| Crystal | Space group | Theory | Result |
|---|---|---|---|
| niggliite (PtSn) | - | r2SCAN+rVV10 | electronic DOS in a window of about ±0.4 eV centered on the Fermi energy 0.344 states/eV per atom |
| La9ScSn2 | #123 | HISS | electronic DOS in a window of about ±0.4 eV centered on the Fermi energy 1.066 states/eV per atom |
| PtTaNbTe6 | #8 | rVV10 | electronic DOS in a window of about ±0.4 eV centered on the Fermi energy 0.324 states/eV per atom; Voigt–Reuss–Hill shear modulus 13.85 GPa; Hill-averaged Young's modulus 36.56 GPa; largest normal-mode wavenumber at the simulation cell's Brillouin-zone center 225.2 cm-1; mixing enthalpy with respect to C2/m PtNb2Te6 and C2/m PtTa2Te6 -0.045 meV atom⁻¹; polycrystalline Poisson's ratio ν (Hill average) 0.320 |
| HfZrCTe | #186 | optB88-vdW | electronic DOS in a window of about ±0.4 eV centered on the Fermi energy 0.269 states/eV per atom |